First-principles data

compound	case	method	remark	core-level S 2p3/2 binding energy (from the vacuum level of the adsorbate-free surface, calibrated to one measured line) [eV]
Ge(100)-(2×1), with one SH and one H on each dimer, and every SH on the same side of the row	surface S atom (bonded to H and Ge, and to Al of the adsorbate; 0.2 Å below the adsorbate-free surface's top heavy atom) beside the adsorbed product of the step S-H* + AlMe3 → S-AlMe2* + CH4, coverage 0.78 per nm²	PBEsol ΔSCF on r²SCAN+rVV10 geometries	its lab check passed, but had no case like this; the product may have lower forms	167.92
α-cristobalite SiO2(101) with 4.9 single silanols per nm²	S atom (in C2H7NSSb; bonded to H and Sb) of the adsorbed product of the step O-Sb(NMe2)2* + H2S → O-Sb(NMe2)(SH)* + HNMe2 (earlier: Sb(NMe2)3 binds at O-H and loses NMe2 as HNMe2), coverage 0.61 per nm²	PBEsol ΔSCF on r²SCAN+rVV10 geometries	its lab check passed, but had no case like this; the product may have lower forms; less sure, as electrons probably drifted into a level that the hole pulls down	168.56